Computed values

formula & space group & case & theory & result \\
\hline
zinc-blende Si$_{0.5}$Sn$_{0.5}$ & - & (111) in-plane biaxial strain of +0.75% & SCAN0 & theoretical smallest direct gap 2.163 eV; energy relative to the unstrained cell 1.568 meV/atom; mean in-plane stress, positive in tension 1.252 GPa \\
Cd$_{3}$Zn$_{2}$Se$_{3}$Te$_{2}$ & Cm & -0.75% uniaxial strain parallel to [100] & GW (G0W0@PBEsol) & theoretical smallest direct gap 1.165 eV \\